DFT results

PBEsol + Boltzmann transport with a constant mean free path predicts that cubic zirconium trialuminide (geometry optimized at the r²SCAN level) (remark: the same calculation in r2SCAN missed its lab check) has an ordinary R_H at 295 K (low-field limit, negative if electron-like) of -2.42 ×10⁻¹⁰ m³/C. RPBE//rev-vdW-DF2 gives an adlayer of atomic P on Si-terminated MnP-type RhSi(011) (axes b < a < c) (1.58 nm² cell) (remark: not checked against measurements) an E_f per adsorbate at 0.6 nm⁻² (average, referenced to PH₃(g) and H₂(g)) of -0.57 eV, an E_f per adsorbate at 2.5 nm⁻² (average, referenced to PH₃(g) and H₂(g)) of -0.61 eV, an E_f per adsorbate at 7.6 nm⁻² (average, referenced to PH₃(g) and H₂(g)) of -0.33 eV, an E_f per adsorbate at 10.1 nm⁻² (average, referenced to PH₃(g) and H₂(g)) of -0.32 eV, an E_f per adsorbate at 12.6 nm⁻² (average, referenced to PH₃(g) and H₂(g)) of -0.24 eV and an E_f per adsorbate at 13.9 nm⁻² (average, referenced to PH₃(g) and H₂(g)) of -0.19 eV. ωB97M-V//r²SCAN+rVV10 gives the reaction La* + 3 F* + 2 Sn(acac)2(g) → La vacancy + LaF(acac)2(g) + 2 SnF(acac)(g) at a top La atom (originally bonded to 9 F) on (0001) LaF₃ surface (surface unit cell of 1.33 nm²) (remark: r2SCAN+rVV10 missed its lab check on which materials etch) an overall ΔE per removed atom of 5.36 eV. PBE0-D3(BJ)//ωB97X-D3(BJ) gives the gas-phase dissociative ionization e⁻ + AlH3(py) → AlH2(py) + H⁺ + 2 e⁻ (py: pyridine) (remark: not checked against measurements) a thermodynamic threshold energy at 0 K of 16.82 eV. HSE06 gives N on O's site in Dy2O3 in Ia-3 (remark: a further charge may be stable; not checked against measurements) a highest thermodynamically stable charge state of 3 e and a lower end of the stable charge-state range of -1 e. r²SCAN gives C at the (11-23)[1-100] symmetric tilt boundary in hexagonal close-packed Ru (interstitial site, solute coverage 3.63 atoms/nm²) a d_min(C-Ru) of 1.98 angstrom, a q_Bader(C solute) of -0.79 e and an increase in normal expansion over the pure, solute-free grain boundary of 0.18 angstrom. HSE06 on r²SCAN geometries gives an O atom (bonded to 2 Ga and 1 Zn; 3.91 Å from the defect) at interstitial H (charge +1; as a hydroxyl; nearest metals Ga at 2.4 Å, Ga at 2.5 Å, Zn at 2.8 Å, Zn at 2.9 Å and Zn at 3.3 Å) in gallium zinc oxide (amorphous, 2 Ga per 1 Zn) (remark: such values missed their lab check; a learned potential made the glass; includes a lasting rearrangement of the glass) a ¹⁷O quadrupole coupling C_Q (eQV_zz/h) of 5.97 MHz. HSE06 gives an O vacancy near the interface of Hf₀.₅Zr₀.₅O₂ on SiO₂ on Si(001) (0.8 Å into the amorphous SiO2 from interface 3, the second interface of SiO2 with Hf0.5Zr0.5O2, at a site bonded to 1 Hf + 1 Si + 1 Zr) (remark: one site in one model; one charge is only metastable; the defect moves or rebonds away from this site; not converged with the cell's size; this method missed its lab check; includes rebonding) a ΔQ = (Σ m_i ΔR_i²)^½ between charge states +1 and 0 of 11.3 amu^½ Å. rev-vdW-DF2 predicts that SiHF adsorption on Ni-terminated δ-Ni₂Si(100), axes ordered b < a < c has a nearest surface Ni distance from adsorbate Si of 2.19 angstrom, a shortest Si_ads–Si_surf distance of 2.81 angstrom, a nearest surface Ni distance from adsorbate H of 1.61 angstrom, a d(F–Si) in the adsorbate of 1.62 angstrom and a d(Si–H) in the adsorbate of 1.69 angstrom. RPBE + transition-state theory with a kT/h prefactor gives a regular Al-O bond near the interface of Al2O3 on Ge(001) (0.9 Å into the amorphous Al2O3 from interface 1, the upper (001) face of Ge against Al2O3, total charge 0, reaction: Al-O + H2 → Al-H + H-O) (remark: one path at one site in one model; not checked against measurements) a decadic logarithm of the forward rate constant in 1/s, corrected for zero-point energy, at 125 °C of -17.7 and a decadic logarithm of the forward rate constant in 1/s, corrected for zero-point energy, at 400 °C of -5.0. r²SCAN-D4//PBE0-D3(BJ) predicts that the gas-phase reaction SiH3(vinyl) → SiH4 + C2H2 (remark: not checked against measurements) has a one-step enthalpic barrier at 298 K of 377.9 kJ/mol. LDA gives wurtzite Ga0.75Sc0.25N with La on 8.33% of the cation sites (stress-free, one quasi-random Ga32Sc12La4N48 cell, uniform polarization reversal through the layered hexagonal structure) (remark: not checked against measurements) a ferroelectric switching energy barrier of 236.6 meV per formula unit, an energy of the switched state relative to the initial state, with the dopant sites unchanged of 12.7 meV per formula unit and a spontaneous polarisation along c, taken as half the switched charge of 114.8 μC cm⁻².